Simulation summary

tetragonal SnAlTi2 (I-4m2) / PBEsol / formation energy -0.40 eV/atom
rhombohedral Ag2PdBa (R-3m) / BEEF-vdW / formation energy -0.30 eV/atom
tetragonal Cd2RbCsP2 (P4mm) / r2SCAN+rVV10 (remark: doubtful: it includes the strain energy of another functional's geometry) / formation energy -0.46 eV/atom
Al7NP3As3 (R3m) / optB86b-vdW (remark: doubtful: it includes the strain energy of another functional's geometry) / formation energy -0.54 eV/atom
cubic Y4O (Pm-3m) / optB88-vdW / formation energy -1.23 eV/atom
tetragonal Ga2LiNaSe4 (I-4) / LDA / formation energy -0.84 eV/atom
tetragonal Ge3Si2 (I41/amd) / HSE06 / formation energy 0.02 eV/atom
orthorhombic BiMgCaSrSb (Cmc21) / r2SCAN / formation energy -1.05 eV/atom
Hf3Ti2In (Cmmm) / r2SCAN+rVV10 / formation energy -0.09 eV/atom
rhombohedral Al3PdSc2 (R-3m) / PBEsol / formation energy -0.71 eV/atom
tetragonal V2HfN (P4/nmm) / HSE06 / formation energy -0.94 eV/atom
monoclinic Ni4MoNbSi6 (Pm) / MS-B86bl / formation energy -0.27 eV/atom
monoclinic ZnBa2O2Cl2 (C2/m) / r2SCAN / formation energy -2.55 eV/atom
orthorhombic SrB2Te4 (Cccm) / PET-OMAD-S+D3(BJ) (machine-learned potential) / formation energy -0.23 eV/atom
tetragonal In4GeSb2Te (I-42m) / HSE06 / formation energy -0.22 eV/atom
rhombohedral Cd2Sc2C (R-3m) / PET-OMat-S (machine-learned potential) / formation energy -0.40 eV/atom
tetragonal AgCaAsO4 (I-4) / RPA@r2SCAN (remark: doubtful: it includes the strain energy of another functional's geometry) / formation energy -1.80 eV/atom
Pd3MgO6 (Cmmm) / r2SCAN / formation energy -1.06 eV/atom
rhombohedral YInSc6N8 (R3m) / rev-vdW-DF2 (remark: doubtful: it includes the strain energy of another functional's geometry) / formation energy -1.79 eV/atom
BaHfS3 (R-3c) / SCAN+rVV10 / formation energy -2.18 eV/atom
trigonal CdKSbCl6 (P312) / PBEsol / formation energy -1.25 eV/atom
monoclinic Sc8Se7S5 (C2) / rev-vdW-DF2 (remark: doubtful: it includes the strain energy of another functional's geometry) / formation energy -1.89 eV/atom
tetragonal Zn2HgMgTe4 (I-4) / PBEsol / formation energy -0.43 eV/atom
hexagonal ZnMg5 (P-6m2) / PET-MAD-S 1.6 (machine-learned potential) / formation energy 0.00 eV/atom